DFT results

* orthorhombic Mg₂Cd₂ZnS₅ (space group Imm2), (100) surface plane, 4.0 Å slab: HSE06 mean nearest-neighbour distance 2.354 Å, distance between the top and bottom atomic planes of the slab 2.451 Å, minimum atomic pair distance r_min 2.263 Å